Simulation summary

SnTe3 [No. 129], (110) facet, 9.3 Å film by DFT (r2SCAN) -> average DOS within approximately ±0.2 eV of the Fermi level 0.300 states/eV per atom